Formula & Space group & Functional & Remark & E$_{form}$ [eV per atom] \\
\hline
Hg$_{2}$Be$_{4}$Se$_{3}$Te$_{3}$ & P3m1 & DFT (r2SCAN) & - & -0.41 \\
Sn$_{3}$GeSi$_{8}$ & Cm & PET-OMat-S (machine-learned potential) & - & 0.21 \\
GeSbF$_{5}$ & P1 & vdW-DF-C09 & doubtful: it includes the strain energy of another functional's geometry & -2.23 \\
MnFeSi & Cm & DFT-PBEsol & - & -0.51 \\
YTiVIr$_{2}$ & I$\bar{4}$m2 & DFT (r2SCAN) & - & -0.79 \\
Ga$_{2}$SbAs & Ima2 & PBEsol+D3 & doubtful: it includes the strain energy of another functional's geometry & -0.10 \\
SrSn$_{3}$Ti$_{4}$O$_{12}$ & Amm2 & MACE-MPA-0+D3(BJ) (machine-learned potential) & - & -2.73 \\
Hf2ZrCo4Ge2Si2 & Immm & DFT (r2SCAN) & - & -0.70 \\
Y3TiSn2N2 & P3m1 & r²SCAN+SOC & - & -1.21 \\
RbBe$_{4}$As$_{2}$P & C2/m & DFT (r2SCAN) & - & -0.32 \\
Ti$_{2}$Ta$_{2}$AgCu$_{5}$ & P4mm & DFT (r2SCAN) & - & 0.05 \\
Pt$_{2}$PdSi$_{2}$ & P4/mbm & AM05 & doubtful: it includes the strain energy of another functional's geometry & -0.60 \\
NbZr$_{2}$Ru$_{4}$Ge$_{2}$Si$_{2}$ & Immm & DFT-PBEsol & - & -0.67 \\
SrYKSe$_{3}$ & Cmcm & hybrid DFT (HSE06) & doubtful: it includes the strain energy of another functional's geometry & -1.79 \\
AuCuIn$_{2}$Bi$_{4}$ & P3m1 & BEEF-vdW & - & 0.07 \\
PbNi$_{2}$F$_{6}$ & P$\bar{3}$1m & AM05 & doubtful: it includes the strain energy of another functional's geometry & -1.75 \\